Simulation summary

* eta2-AlCu in C2/m, biaxially strained by -1.2% in the (100) plane: EAM (force field) elastic strain energy 2.809 meV atom⁻¹, ⟨σ$_{∥}$⟩ (tension positive) -2.764 GPa
* Cl1 P1 Zr1 in P3m1, biaxially strained by -2.4% in the (0001) plane: PBE+D3(BJ) elastic strain energy 11.78 meV atom⁻¹, ⟨σ$_{∥}$⟩ (tension positive) -3.295 GPa
* B2 CoAl in Pm$\bar{3}$m, +3% strain applied along the [111] axis: EAM (force field) elastic strain energy 8.515 meV atom⁻¹, applied uniaxial stress (σ > 0 for tension) 7.959 GPa
* Ni-Al compound Ni$_{2}$Al$_{5}$ in I4/mmm, +2.4% strain applied along the [110] axis: EAM (force field) elastic strain energy 2.333 meV atom⁻¹, applied uniaxial stress (σ > 0 for tension) 2.348 GPa
* mercury zinc telluride (HgZnTe$_{2}$) in R3m, biaxially strained by +3% in the (0001) plane: PET-OMAD-S (machine-learned potential) elastic strain energy 12.99 meV atom⁻¹, ⟨σ$_{∥}$⟩ (tension positive) 2.199 GPa
* Ge3 Ni4 Si1 in Pm, biaxially strained by +2.4% in the (010) plane: CHGNet 0.3.0 (machine-learned potential) elastic strain energy 3.532 meV atom⁻¹, ⟨σ$_{∥}$⟩ (tension positive) 1.706 GPa
* β-GaS, biaxially strained by +4.5% in the (0001) plane: PBE+D3 elastic strain energy 31.71 meV atom⁻¹, ⟨σ$_{∥}$⟩ (tension positive) 4.867 GPa
* Al1 Ga1 N1 P1 in Pmc2$_{1}$, biaxially strained by -0.75% in the (001) plane: PBEsol elastic strain energy 1.419 meV atom⁻¹, ⟨σ$_{∥}$⟩ (tension positive) -1.966 GPa
* Ga2AlP3 in I-4m2, -1.5% biaxial strain in the (001) plane: MACE-MPA-0 (machine-learned potential) elastic strain energy 3.533 meV atom⁻¹, ⟨σ$_{∥}$⟩ (tension positive) -1.830 GPa
* S1 Se2 Sn4 Te1 in Pmmm, +6.75% [001]/[010] shear strain: r2SCAN elastic strain energy 4.026 meV atom⁻¹, τ 0.666 GPa
* marcasite FeS$_{2}$ in Pnnm, -0.8% strain applied along the [001] axis: PBE elastic strain energy 0.753 meV atom⁻¹, applied uniaxial stress (σ > 0 for tension) -2.194 GPa
* Co-Ni-Al compound CoNiAl in I4mm, -1.5% strain applied along the [110] axis: SevenNet-l3i5 (machine-learned potential) (remark: doubtful: it relaxed to a cell whose proportions differ from the given one's by over 8%) elastic strain energy 1.225 meV atom⁻¹, applied uniaxial stress (σ > 0 for tension) -2.262 GPa
* hexagonal Y2O2S in P-3m1, +1% biaxial strain in the (11-20) plane: PET-OMat-S (machine-learned potential) elastic strain energy 2.086 meV atom⁻¹, ⟨σ$_{∥}$⟩ (tension positive) 2.001 GPa
* Ag3 I2 Na3 O2 in P$\bar{4}$m2, biaxially strained by +1% in the (001) plane: PBEsol elastic strain energy 0.568 meV atom⁻¹, ⟨σ$_{∥}$⟩ (tension positive) 0.540 GPa
* NbTiSe3Te in P3m1, +0.75% biaxial strain in the (0001) plane: r²SCAN+rVV10 elastic strain energy 1.210 meV atom⁻¹, ⟨σ$_{∥}$⟩ (tension positive) 1.219 GPa
* Cd5S2Se2Te in I-4m2, +1.5% biaxial strain in the (100) plane: LDA elastic strain energy 3.285 meV atom⁻¹, ⟨σ$_{∥}$⟩ (tension positive) 1.291 GPa
* low quartz (SiO$_{2}$), biaxially strained by -3% in the (0001) plane: PBE elastic strain energy 6.503 meV atom⁻¹, ⟨σ$_{∥}$⟩ (tension positive) -2.916 GPa
* Lu-Pd-In compound LuPdIn in P$\bar{6}$2m, biaxially strained by +1% in the (0001) plane: r2SCAN (remark: doubtful) elastic strain energy 2.120 meV atom⁻¹
* tin oxide (SnO), two-dimensional structure, +1% uniaxial strain along the shortest lattice vector, other dimensions fixed: r2SCAN elastic strain energy 0.281 meV atom⁻¹, uniaxial stress (tension positive) 0.437 N/m
* gallium arsenide (GaAs), biaxially strained by -3% in the (001) plane: bond-order (force field) elastic strain energy 16.31 meV atom⁻¹, ⟨σ$_{∥}$⟩ (tension positive) -3.914 GPa
* barium silver arsenide (BaAgAs) in P6$_{3}$/mmc, +3% biaxial strain parallel to (10$\bar{1}$0), zero out-of-plane strain: PBEsol elastic strain energy 16.66 meV atom⁻¹, ⟨σ$_{∥}$⟩ (tension positive) 3.078 GPa
* Se in P3121, +3% biaxial strain in the (0001) plane: PBE+D3(BJ) elastic strain energy 3.444 meV atom⁻¹, ⟨σ$_{∥}$⟩ (tension positive) 0.757 GPa
* P1 Si1, two-dimensional structure, strained -2% along both in-plane axes: PET-OMat-S (machine-learned potential) elastic strain energy 8.364 meV atom⁻¹, average in-plane stress (tensile positive) -2.317 N/m
* lead zirconium titanium oxide (Pb$_{2}$ZrTiO$_{6}$) in P4mm, +0.5% strain applied along the [110] axis: CHGNet 0.3.0 (machine-learned potential) elastic strain energy 0.111 meV atom⁻¹, applied uniaxial stress (σ > 0 for tension) 0.523 GPa
* lanthanum yttrium oxide (La$_{3}$YO$_{6}$) in Pm, -1.5% biaxial strain parallel to (001), zero out-of-plane strain: SevenNet-0 (machine-learned potential) elastic strain energy 5.206 meV atom⁻¹, ⟨σ$_{∥}$⟩ (tension positive) -3.610 GPa
* Hf1 S2 Se2 Ti1, two-dimensional structure, +1.5% uniaxial strain along the shortest lattice vector, other dimensions fixed: PBEsol elastic strain energy 1.536 meV atom⁻¹, uniaxial stress (tension positive) 1.050 N/m
* MgGeN2 in P3m1, +1% biaxial strain in the (0001) plane, other dimensions held: PET-MAD-S 1.6 (machine-learned potential) elastic strain energy 2.566 meV atom⁻¹, ⟨σ$_{∥}$⟩ (tension positive) 3.363 GPa
* RbBr in Pm-3m, +2.25% shear strain between [001] and [110]: MACE-MPA-0 (machine-learned potential) elastic strain energy 0.340 meV atom⁻¹, τ 0.133 GPa
* As3 Ga1 In4 P2 in Imm2, +3% biaxial strain parallel to (100), zero out-of-plane strain: PBEsol elastic strain energy 20.20 meV atom⁻¹, ⟨σ$_{∥}$⟩ (tension positive) 3.800 GPa
* InNbO4 in Cmmm, +2.4% biaxial strain in the (010) plane: PBEsol elastic strain energy 22.13 meV atom⁻¹, ⟨σ$_{∥}$⟩ (tension positive) 11.68 GPa
* tantalum tungsten carbide (TaWC$_{2}$) in R$\bar{3}$m, biaxially strained by -1.5% in the (10$\bar{1}$0) plane: PET-MAD-S 1.6 (machine-learned potential) elastic strain energy 6.440 meV atom⁻¹, ⟨σ$_{∥}$⟩ (tension positive) -6.770 GPa
* Ge1 Sn1 Te2 in Cm, +3.6% [001]/[010] shear strain: LDA elastic strain energy 4.471 meV atom⁻¹, τ 1.401 GPa